Formula, Symmetry, System, Functional, Remark, Result
PdPtAgZn, I4/mmm, -, SevenNet-0 (machine-learned potential), -, shear modulus (Hill average) 37.71 GPa; Young's modulus (Hill average) 104.7 GPa; elastic constant C11 190.8 GPa; elastic constant C12 123.2 GPa; elastic constant C13 147.7 GPa; elastic constant C33 184.1 GPa
Ti4Ru, I4/m, -, r2SCAN+rVV10, -, density of states within about 0.2 eV of the Fermi level 1.244 states/eV per atom
ordered Cd0.75Zn0.25Se0.75Te0.25, Pm, -, optPBE-vdW, without LO-TO splitting, top optical phonon 195 cm⁻¹
TaTiWMo, F-43m, -, r²SCAN, -, density 12.97 g/cm³; mean distance to the nearest neighbour 2.765 Å; lattice constant a 6.386 Å; mean distance from the Ti site to its 8 nearest neighbours 2.765 Å
Ba2GaNbO6, Fm-3m, "+3% biaxial strain in the (111) plane, other dimensions held", HSE06, -, calculated band gap 4.56 eV
NaSnS2, R-3m, -, r2SCAN+SOC, -, density of states within about 0.2 eV of the Fermi level 0.535 states/eV per atom; mean Fermi velocity 3.424 10⁵ m/s
ordered LiGaSe0.5S0.5Te, P1, -, HSE06, -, mean distance from S to its 4 nearest neighbours 2.377 Å
Li3AgI4, I-42m, -, PBEsol, -, calculated smallest direct gap 3.215 eV